With HISS, we obtain for a neutral F vacancy (3-fold site) in CsMnF4 in P4/n (24-atom cell) a computed width of the largest electronic gap close to EF of 3.948 eV, a computed E_LUMO − E_HOMO of 3.948 eV, a total magnetic moment per cell of 17 μ_B and a maximum local spin moment of 4.349 μ_B.

Calculations on Sn2AsTe in R3m with r2SCAN yield a unit-cell edge length a of 4.124 Å and a unit cell dimension c of 23.67 Å.

With PBEsol, we obtain for a neutral vacancy on the Se sublattice (site 1 of 4) in a sheet of Zr3TaSe8 (supercell of 36 atoms) a work function of 5.10 eV.

With TM, we obtain for Se substituting for O in Ba2LaTaO6 in R-3 (1 in 18) (remark: doubtful: it includes the strain energy of another functional's geometry) a substitutional energy of 3.49 eV.